[r2SCAN] Ni₂B (Fm-3m): heat of formation = -0.25 eV per atom; vs measured: Ni2B (tetragonal, I4/mcm): formation enthalpy = -63.8 kJ/mol (298 K)
[PET-OMAD-S (machine-learned potential)] Hf₈AlGa₃S₂ (P1): Hill shear modulus = 62.21 GPa, VRH-averaged elastic modulus E = 159.3 GPa, Γ-point frequency of the computational cell's topmost phonon branch = 394.3 cm-1, alloy formation enthalpy from the C2/m parent compounds Hf₄Ga₂S and Hf₄Al₂S = 0.524 meV/atom, polycrystalline Poisson's ratio ν (Hill average) = 0.281, v_L (polycrystal) = 4.287 km s⁻¹
[PBEsol] VSnS4 (P21/c), neutral S-on-V antisite, 24-atom cell: mean density of states in a window of roughly ±0.4 eV centred on E_F = 0.424 states/eV per atom, spin polarisation of the electronic states near the Fermi level = 14.84 %, net spin magnetisation per cell = 1.293 μB, maximum site-projected spin moment = 0.958 μB
[r2SCAN] TaWAu(100) surface (P4/nmm), 6.6 Å film: average nearest-neighbor distance = 2.679 Å, separation of the film's two opposite outermost atomic planes = 5.205 Å, shortest interatomic distance d_min = 2.588 Å
[rev-vdW-DF2] SnZnSSe (R3m), freestanding sheet, 2 layers (remark: doubtful): CBM depth below vacuum = 4.17 eV
[PBEsol] Pb₃SnS₂Se₂(110) surface (P4/mmm), 8.9 Å film: surface energy = 0.31 J m⁻²
[PBEsol] Pd₂Sn₂Te₅Se₃ (P1): heat of formation = -0.19 eV per atom
[SCAN+rVV10] Y8Ag2Ga (C2/m): mean density of states in a window of roughly ±0.4 eV centred on E_F = 0.832 states/eV per atom
[PBEsol] LaNi₂GeSb(110) surface (P4/nmm), 4.3 Å film: surface energy = 1.21 J m⁻²
[r2SCAN] Ga₂Al₃N₄P (I-4m2): heat of formation = -1.02 eV per atom
[r2SCAN] BaMgAuZn(11-20) surface (R3m), 4.7 Å film: average nearest-neighbor distance = 2.796 Å, separation of the film's two opposite outermost atomic planes = 3.027 Å, shortest interatomic distance d_min = 2.544 Å
[HSE06] FrRbCu₂Te₂(010) surface (Cm), 6.5 Å film: CBM depth below vacuum = 2.20 eV
[LDA (VWN)] MoB (C2/c), point defect Au_{Mo}, 1 in 14: mean density of states in a window of roughly ±0.4 eV centred on E_F = 0.440 states/eV per atom
[LAK] GeSi₄(101) surface (I4₁/amd), 11.5 Å film, hydrogen-capped: CBM depth below vacuum = 3.31 eV
[PET-OMAD-S (machine-learned potential)] TaMoCN (P3m1), point defect Nᵢ[0], 32-atom cell, from the pure elements: defect formation energy = 3.58 eV
[r2SCAN] rock-salt YN (Fm-3m), Cr substituting for Y, 1 in 16: net spin magnetisation per cell = 3 μB, maximum site-projected spin moment = 2.713 μB
[HSE12] TiV₂WN₂(100) surface (Imm2), 7.9 Å film: calculated bandgap energy = 0.00 eV
[TM] MgYAl4 (P-3m1), Au substituting for Mg, 1 in 6: mean density of states in a window of roughly ±0.4 eV centred on E_F = 0.442 states/eV per atom
[r2SCAN] monoclinic Y2O3 (C2/m), Ge substituting for O (site 3 of 5), 1 in 27: substitutional energy = 10.10 eV
[HSE03] Ag₂TcBr₆ (R-3), freestanding sheet, 2 layers: calculated bandgap energy = 0.00 eV
[PBEsol] Cs2Rb2HgBi2 (R-3m), (11-20) surface, 15.9 Å film: CBM depth below vacuum = 2.46 eV
[PBEsol+DMFT] Sr₂Cr₃As₂O₂ (C2), point defect Te_{As}, 1 in 8: largest persistent d-electron local moment in the paramagnet = 3.678 μB, maximum instantaneous local moment of a d shell = 3.780 μB
[DD-RSH-CAM] δ-LiAlO₂, point defect Hg_{Al}, 1 in 10: calculated largest spacing between adjacent energy levels near the Fermi level = 4.400 eV, calculated highest occupied to lowest unoccupied eigenvalue gap = 3.136 eV, net spin magnetisation per cell = 1 μB, maximum site-projected spin moment = 0.260 μB
[PBEsol] CoAuSn₆ (R-3): compression modulus = 70 GPa